DFT results

formula & space group & case & functional & remark & surface energy [J/m2] \\
\hline
Ga2AlN3(110) surface & C2221 & 12.7 Å film & r2SCAN+D3(BJ)-ATM+SOC & doubtful: it includes the strain energy of another functional's geometry & 3.87 \\
TaPt & Pmma & (110) surface, 9.5 Å film & r2SCAN & - & 2.52 \\
CsBC2F8(010) surface & P21/m & 3.8 Å film & PET-MAD-S 1.6 (machine-learned potential) & - & 0.14 \\
Hf2AlN(11-20) surface & R-3m & 6.3 Å film & SevenNet-0 (machine-learned potential) & - & 1.72 \\
In3GaP2Sb2 & R3m & (11-20) surface, 4.3 Å film & LDA & doubtful: it includes the strain energy of another functional's geometry & 0.51 \\
KHSe3 & P-1 & (100) surface, 12.6 Å film & HSE06 & doubtful: it includes the strain energy of another functional's geometry & 0.10 \\
Li2PtAl(110) surface & F-43m & 6.4 Å film & HSE06 & doubtful: it includes the strain energy of another functional's geometry & 1.12 \\
Lu2Pt(010) surface & Pnma & 9.2 Å film & PBEsol & - & 1.30 \\
Pd2Ni3GeSi3(010) surface & Amm2 & 5.4 Å film & PET-OMat-S (machine-learned potential) & - & 1.50 \\
ZrTi2C3 & I4/mmm & (110) surface, 8.9 Å film & HSEsol & doubtful: it includes the strain energy of another functional's geometry & 1.80 \\
SrGaAlSe4(100) surface & P4/nbm & 11.5 Å film & r2SCAN+D3(BJ)-ATM & - & 0.36 \\
BaHfSe3(001) surface & Cmcm & 5.2 Å film & HSE06 & - & 0.29 \\
La2Rh3Ge(10-10) surface & P63/mmc & 14.6 Å film & PBEsol & - & 1.41 \\
SrAuBi(110) surface & F-43m & 5.0 Å film & PET-OMat-S (machine-learned potential) & - & 0.47 \\
Na2LiCoH6(110) surface & Fm-3m & 7.4 Å film & r2SCAN & - & 0.71 \\
TiCu2Al(10-10) surface & P63/mmc & 10.6 Å film & r2SCAN & - & 2.41 \\
CaAuAl & P-62m & (10-10) surface, 18.5 Å film & LDA & doubtful: it includes the strain energy of another functional's geometry & 1.07 \\
LuScO2 & R-3m & (11-20) surface, 8.6 Å film & r2SCAN+rVV10 & - & 1.40 \\
MgGaAs(001) surface & C2 & 15.0 Å film & r2SCAN & - & 0.36 \\
In2Te(110) surface & C2/m & 12.4 Å film & r2SCAN & doubtful: it includes the strain energy of another functional's geometry & 0.30 \\
CoPdNi4(11-20) surface & P3m1 & 6.3 Å film & PBEsol & - & 2.35 \\
Ti2InN(11-20) surface & R3m & 6.1 Å film & LDA & doubtful: it includes the strain energy of another functional's geometry & 2.13 \\
HfTi2Ga2(100) surface & P4/mbm & 7.2 Å film & WC & doubtful: it includes the strain energy of another functional's geometry & 2.21 \\
RhAl4Ge & I41/amd & (110) surface, 4.2 Å film & MACE-MPA-0 (machine-learned potential) & - & 1.02 \\